Task: estimate the r2SCAN+U result for Fe4Li5O9 [C2/m, No. 12].
Answer: total magnetic moment per atom 0.00 μB/atom

Q: What does r2SCAN+rVV10 give for PdTl2KCl5 [P4/mmm, No. 123] (ISPIN = 1)?
A: The E_form is -1.26 eV per atom.